Calculations on the reaction Al* + CH3COOH(g) → Al(CH3COO)* + H* (on O) at a top Al atom (originally bonded to 3 O) on bare (0001) surface of α-Al2O3 (1.37 nm² surface cell) with RPBE//r2SCAN+rVV10 (remark: not checked against measurements) yield an energy of reaction for ligand uptake of -1.63 eV.
Calculations on the reaction Al(hfac)* + F* + Hhfac(g) → Al(hfac)2* + HF(g) at the added Al atom (originally bonded to 5 F) on α-AlF3(01-12) with one added AlF3 unit (1.92 nm² cell) with RPBE//r2SCAN+rVV10 (remark: not checked against measurements; a state may be metastable; crowded by its periodic images) yield an energy of reaction for ligand uptake of 0.49 eV.
Calculations on the reaction Zr(CO)* + CO(g) → Zr(CO)2* at a top Zr atom (originally bonded to 6 F) on β-ZrF4(100) surface (1.54 nm² surface cell) with ωB97M-V//r2SCAN+rVV10 (remark: not checked against measurements) yield an energy of reaction for ligand uptake of -0.31 eV.
With RPBE//r2SCAN+rVV10, we obtain for the reaction Zr* + F* + H(Me2amd)(g) → Zr(Me2amd)* + HF(g) (Me2amd = N,N'-dimethylacetamidinate) at the added Zr atom (originally bonded to 6 F) on β-ZrF4(100) slab with one ZrF4 unit added (1.54 nm² surface cell) (remark: not checked against measurements) an energy of reaction for ligand uptake of 0.36 eV.
With RPBE//r2SCAN+rVV10, we obtain for the reaction Hf* + CO(g) → Hf(CO)* at a top Hf atom (originally bonded to 5 F and 1 O) on amorphous-phase HfO2, θ(F) = 6.7 nm⁻² (1.19 nm² surface cell) (remark: not checked against measurements; a state may be metastable; one patch of a glass that a learned potential made; the surface is metastable, as it has a lower form) an energy of reaction for ligand uptake of 0.55 eV.
With HSE06-D3(BJ)//r2SCAN+rVV10, we obtain for the reaction Hf(HCOO)3* + F* + HCOOH(g) → Hf(HCOO)4* + HF(g) at a top Hf atom (originally bonded to 6 F) on amorphous HfF4 (1.39 nm² surface cell) (remark: not checked against measurements; one site of one small amorphous model) an energy of reaction for ligand uptake of 0.09 eV.